An O atom (bonded to O and Si of the surface) of reacted atomic O (turned into HO2 (with OH from the slab, on Si)) on (0001) surface of α-quartz (SiO₂) with 9.7 geminal silanol groups per nm² (areal coverage of 0.70 per square nanometer) was studied in r²SCAN on r²SCAN+rVV10 geometries (remark: other products may be lower), where its ground-state partial charge on O from Bader analysis equals -0.81 e.